Simulation summary

formula, space group, case, theory, remark, electron affinity (EA) [eV]
(010) MgY2Te4 surface, "C2/m, monoclinic", 6.4 Å slab, PBEsol, -, 3.85
(10-11) Ba2SrSb2 surface, "P-3m1, trigonal", 12.3 Å slab, r2SCAN, -, 1.60
CaCuSb, P63/mmc, "(11-20) surface, 8.8 Å film", r2SCAN+SOC, -, 3.03
(100) In4GaAs2Sb3 surface, "I-4m2, tetragonal", 8.9 Å slab, HSE06, -, 3.81
(010) BaMg2S3 surface, "Immm, orthorhombic", 7.7 Å slab, PBEsol, -, 3.04
(010) NiSiSe surface, "Pca21, orthorhombic", 11.4 Å slab, r2SCAN, -, 5.07
(11-20) BiGaO3 surface, "R-3, rhombohedral", 5.2 Å slab, HISS, -, 2.73
(110) HoSb surface, "Fm-3m, cubic", 4.3 Å slab, PBEsol, -, 4.12
GaN, -, "slab model of the (110) surface, thickness ≈ 8 Å, Al substituted for the outermost Ga", HSE06, doubtful, 4.12
(010) MgCd2S3 surface, "Cmc21, orthorhombic", 7.1 Å slab, PBEsol, -, 4.06
(11-20) LiSrP surface, "P-6m2, hexagonal", 10.6 Å slab, HISS, -, 2.32
(11-20) InSnBr3 surface, "R3c, rhombohedral", 11.9 Å slab, HSE06, "doubtful: the cells may differ in a second way, such as a distortion that only some of them made, so their differences needn't come from the stated change", 3.31
ThOI2, "R3m, rhombohedral", "free-standing 2D crystal, 4-layer slab", TASK, -, 3.60
(11-20) InAlPSb surface, "P3m1, trigonal", 4.2 Å slab, PBEsol, -, 3.78
In2MnTeO8, Cmmm, "(010) surface, 10.4 Å film", PBEsol, -, 6.70
In4PAsSb2, P3m1, "(11-20) surface, 8.8 Å film", r2SCAN, -, 3.81